formula & symmetry & theory & remark & result \\
\hline
Os$_3$MgB$_4$ & Cmcm & HSE06 with spin–orbit coupling & - & intrinsic Seebeck coefficient at 300 K with DOS scattering -4 uV/K; intrinsic Seebeck coefficient at 600 K with DOS scattering -8 uV/K; intrinsic Seebeck coefficient at 900 K with DOS scattering -9 uV/K \\
CuAsO$_3$ & R$\bar{3}$ & HSE06 with spin–orbit coupling & The holes are so heavy that they may hop rather than move in bands, which the calculation assumes & intrinsic Seebeck coefficient at 600 K with DOS scattering -552 uV/K; intrinsic Seebeck coefficient at 900 K with DOS scattering -335 uV/K \\
In$_2$Te$_2$S & C2/m & r²SCAN with spin–orbit coupling & - & intrinsic Seebeck coefficient at 600 K with DOS scattering -795 uV/K \\
ordered Ba$_{0.2}$Sr$_{0.8}$Te & I4/mmm & HSE06 with spin–orbit coupling & - & intrinsic Seebeck coefficient at 900 K with DOS scattering -406 uV/K \\